DFT results

With r²SCAN, we obtain for SiGe (space group C2/c) a volume of 21 Å³ per atom.

With r²SCAN, we obtain for TaWCo3Cu (space group R3m) (+0.5% biaxial strain in the (0001) plane) a computed band gap of 0.0 eV.

Calculations on Pb3SSe2 (space group P-3m1) with LDA yield a lowest optical phonon at the zone centre (negative if imaginary) of 40.33 cm⁻¹.

Calculations on rhombohedral ScInN₂ (space group R-3m) with GGA-PBEsol yield a hole mass (harmonic mean over directions) of 0.400 m_e, a shear modulus (Hill average) of 110.1 GPa, a Young's modulus (Hill average) of 277.9 GPa, an elastic constant C11 of 385.2 GPa and an elastic constant C12 of 112.9 GPa.

With CHGNet 0.3.0 (machine-learned potential), we obtain for cubic BaTiO3 (space group Pm-3m) (+3.6% shear strain between [110] and [001]) an energy relative to the unstrained cell of 4.977 meV/atom and a shear stress of 3.400 GPa.

With GGA-PBE, we obtain for orthorhombic Sr₂ScNbO₆ (space group Pmm2) a hole mass (harmonic mean over directions) of 1.549 m_e.

With PW91, we obtain for EuGe2-type BaSi₂ (biaxial ε∥ = -4.5%, (0001) plane) a computed band gap of 0.0 eV. Experiment gives unstrained BaSi2 (orthorhombic) a band gap of 1.3 eV (polycrystal, resistivity vs temperature).

Calculations on L10 AuCu (biaxial ε∥ = -1%, (001) plane) with GGA-PBE yield a density of states within about 0.2 eV of the Fermi level of 0.316 states/eV per atom and a mean Fermi velocity of 10.88 10⁵ m/s.

With r²SCAN, we obtain for ZnCdSSe (space group Pm) (+2% uniaxial strain along [010]) a mean electron effective mass of 0.14 electron masses.

Calculations on trigonal GeSi₄C (space group P3m1) with GFN1-xTB (tight binding) yield a density of states within about 0.2 eV of the Fermi level of 0.055 states/eV per atom, a shear modulus (Hill average) of 17.61 GPa, a Young's modulus (Hill average) of 49.45 GPa, an elastic constant C11 of 99.84 GPa, an elastic constant C12 of 90.88 GPa and an elastic constant C13 of 49.81 GPa.

Calculations on a 2D form of Mo₂S₃Se (uniaxially strained by +0.75% along a shortest lattice vector) with SCAN yield a hole mass (harmonic mean over directions) of 2.698 m_e.

With LDA, we obtain for hexagonal ZrN (space group P6₃/mmc) (biaxial ε∥ = +1.5%, (0001) plane) a lowest optical phonon at the zone centre (negative if imaginary) of 179.8 cm⁻¹.

Calculations on tetragonal Li₄Mn₄PAs₃ (space group P4mm) with GGA-PBEsol yield a net magnetic moment of 0.0 μB per atom.

With LDA, we obtain for hexagonal AgBGe (space group P6₃/mmc) a density of states within about 0.2 eV of the Fermi level of 0.153 states/eV per atom.

With AM05, we obtain for trigonal W₂Mo (space group P-3m1) (biaxial ε∥ = +0.75%, (0001) plane) a density of states within about 0.2 eV of the Fermi level of 0.494 states/eV per atom and a mean Fermi velocity of 7.842 10⁵ m/s.

With PBE+D3(BJ), we obtain for BiSbS3 (space group R3m) (+3% uniaxial strain along [1-100]) an energy relative to the unstrained cell of 4.862 meV/atom and a uniaxial stress, positive in tension of 2.201 GPa.

With GGA-PBE, we obtain for rhombohedral NbW (space group R-3m) (pressure: 12 GPa) a volume of 17 Å³ per atom.

With r²SCAN, we obtain for hexagonal MgS₂ (space group P6₃/mmc) a lattice constant a of 3.930 Å, a lattice constant c of 9.143 Å, a density of 2.402 g/cm³ and a mean distance to the nearest neighbour of 2.252 Å.

Calculations on GeZnO2 (space group R-3m) with r2SCAN+rVV10 yield a mean electron effective mass of 0.39 electron masses.

Calculations on orthorhombic TiWO₅ (space group Amm2) ((100) plane strained biaxially by +1.5%, remaining dimensions unchanged) with GGA-PBE yield a mean distance to the nearest neighbour of 1.907 Å, a shortest distance from O to its first shell of neighbours of 1.836 Å and a longest distance from O to its first shell of neighbours of 2.052 Å.

With WC, we obtain for Ag3Cu2PdSn2 (space group R3m) a density of states within about 0.2 eV of the Fermi level of 0.295 states/eV per atom.

Calculations on tetragonal CoPd₃Ni₂Si₃ (space group I-4m2) with GGA-PBEsol yield a density of states within about 0.2 eV of the Fermi level of 0.663 states/eV per atom.

Calculations on monoclinic CsRbGe₂Cl₆ (space group Pm) (uniaxial strain ∥ [100]: -1.6%) with HSE06 yield a computed smallest direct gap of 4.634 eV.

With GGA-PBEsol, we obtain for monoclinic Ni₂AuAg (space group C2/m) (AFM, alternating (100) planes) a computed band gap of 0.0 eV.

With CHGNet 0.3.0 (machine-learned potential), we obtain for rhombohedral LaSbRu₂O₆ (space group R32) (remark: without LO-TO splitting) a highest zone-center phonon frequency of 530 cm⁻¹.

Calculations on monoclinic Na₂H₂SbBr (space group Pm) with PBE0@PBE yield a computed smallest direct gap of 2.229 eV.

With GGA-PBEsol, we obtain for orthorhombic YInAlN₃ (space group Imm2) a density of 6.374 g/cm³, a mean distance to the nearest neighbour of 2.174 Å, a lattice constant a of 3.187 Å, a lattice constant b of 4.668 Å, a lattice constant c of 9.553 Å and a mean distance from the Y site to its 6 nearest neighbours of 2.342 Å.

With TPSS, we obtain for monoclinic CoPd₂Ni (space group Cm) a computed band gap of 0.0 eV.

Calculations on orthorhombic W₃MoSe₄Te₄ (space group Pmm2) with LDA yield a computed band gap of 0.6 eV.

With GGA-PBEsol, we obtain for trigonal Cu₃Bi₂ (space group P-3m1) a volume of 21 Å³ per atom.

With GGA-PBEsol, we obtain for orthorhombic FeCoPdNi (space group Pmmm) (uniaxial strain ∥ [100]: -2%) a longest distance from Fe to its first shell of neighbours of 2.593 Å and a mean transverse strain of 0.817 %.

With r²SCAN, we obtain for Zr2Rh4AlPb (space group R-3m) a formation energy of -0.8 eV per atom.